Calculated properties

MoO2Cl2 (space group Fmm2) by r2SCAN+rVV10 -> volume per atom 20.9 Å³/atom
AlBP2 (space group I-42d) by r2SCAN -> theoretical minimum direct band gap 1.13 eV
InLiNiZr (space group F-43m), temperature: 300 by Boltzmann equation in r2SCAN -> r2SCAN BTE lattice thermal conductivity at 300 K, averaged over x, y and z 14.19 W/m-K, smallest eigenvalue of the κL tensor at 300 K (r2SCAN-BTE) 14.19 W/m-K, r2SCAN Boltzmann-transport lattice thermal conductivity anisotropy (highest/lowest direction) at 300 K 1.00, r2SCAN Boltzmann-equation mean phonon linewidth relative to frequency at 300 K 0.30 %, off-diagonal share of the lattice thermal conductivity at 300 K from r2SCAN Boltzmann transport 1.04 %
LuSbSe7Y6 (space group F-43m) by r2SCAN -> intermediate principal plasma energy normalized to the largest 1, solar absorptivity of a planar surface 58 %, light transmittance τv of a layer of thickness 200 nm under daylight illumination 11 %, plasmonic quality factor −ε1/ε2 at 555 nm 0.00, reflectance at 555 nm 10 %, ΔR between polarizations at 555 nm 0 points
N8NbZr6 (space group Cm) by r2SCAN -> volume per atom 12.4 Å³/atom
Fe8MnSb7Ta7Te (space group F-43m) by r2SCAN -> largest local moment 3.79 μ_B, μ0M 0.08 T, energy change from FM to the most stable non-FM ordering 15 meV per magnetic atom
LaLu3Ti4O14 (space group R32) by PBEsol -> volume per atom 11.8 Å³/atom
BaGa2SnO6 (space group P63/m) by HSE06 -> theoretical minimum direct band gap 5.05 eV, density ρ 5.50 g/cm3
HfMoNb4Ti2 (space group C2/m) by r2SCAN -> density ρ 8.59 g/cm3, decomposition energy (negative if stable) 42 meV atom⁻¹, cohesive energy of the solid 5.88 eV/atom, density of states at the Fermi level 1.15 per eV per atom
Y4CN (space group Imma) by linear response in r2SCAN -> electron-phonon coupling constant λ 0.30
germanium telluride (space group Cmc2_1) by r2SCAN+rVV10 -> net spin moment 0.00 μB/atom
TaTc (space group Pm-3m), (110) surface plane by r2SCAN -> work function 4.68 eV
AlGe2Si2As (space group Imm2), temperature: 300 by r2SCAN -> κL,c(300 K) from DFT (r2SCAN) + phonon BTE 70.84 W/m-K, r2SCAN isotope effect P = (κ_pure − κ_nat)/κ_nat on the lattice thermal conductivity at 300 K 21.1 %
AlSc2Tc (space group Fm-3m), (110) surface plane by r2SCAN+rVV10 -> work function 3.85 eV
CuLu3O6 (space group P-1), (1-10) surface plane by r2SCAN+U -> specific surface energy 1.02 J/m^2
Al3GeN5Zn (space group P1) by r2SCAN -> theoretical minimum direct band gap 3.60 eV